DFT results

We ran PBE on a neutral Ni self-interstitial in hexagonal Mo1 Ni1 P2 (space group P63/mmc) (pure-element reservoirs, 32-atom supercell) (remark: doubtful: it includes the strain energy of another functional's geometry) and found that its energy of formation is 1.56 eV.
We ran PET-OMAD-S+D3(BJ) (machine-learned potential) on a neutral S vacancy defect (site 3 of 6) in trigonal Hf1 S3 Se1 Zr1 (space group P3m1) (pure-element reservoirs, 36-atom supercell) and found that its energy of formation is 3.63 eV.
When rhombohedral Al2 As3 Ga2 Sb1 (space group R3m) is calculated with PET-MAD-S 1.6 (machine-learned potential), the formation energy per atom is -0.45 eV per atom.
When a neutral Nb-on-Ta antisite in monoclinic Nb1 O5 Ta1 (space group Pm) (28-atom host supercell) is calculated with PBE, the calculated largest eigenvalue gap in the neighborhood of the Fermi level is 1.914 eV and the calculated HOMO-LUMO energy gap ΔEHL is 1.914 eV.